{"formula": "(110)-oriented NaCl-type barium sulphide surface", "case": "11.2 Å film", "xc": "HSE", "calculated bandgap energy [eV]": 2.50, "experiment": "bulk BaS (Fm-3m): band gap 3.78 eV"}
{"formula": "ThAsTe", "sg": "P4/nmm", "xc": "GGA-PBEsol", "calculated bandgap energy [eV]": 0.00}